Calculated properties

Task: estimate the rev-vdW-DF2 result for a 5-layer stack of MoS2 in AbA BcB AbA CaC AbA stacking (sites lettered from the bottom, anions in capitals) (remark: not checked against measurements).
Answer: spacing between the facing atomic planes of layers 1 and 2 (from the bottom) 3.018 Å, spacing between the facing atomic planes of layers 2 and 3 (from the bottom) 3.017 Å, spacing between the facing atomic planes of layers 3 and 4 (from the bottom) 3.018 Å and spacing between the facing atomic planes of layers 4 and 5 (from the bottom) 3.020 Å